Simulation summary

Formula; Symmetry; Theory; Theoretical band-gap energy [eV]
GeInLi2NO3; Pmn21; hybrid DFT (HSE06); 2.77
K3O12Te4; P4/mmm; DFT (r2SCAN); 0.00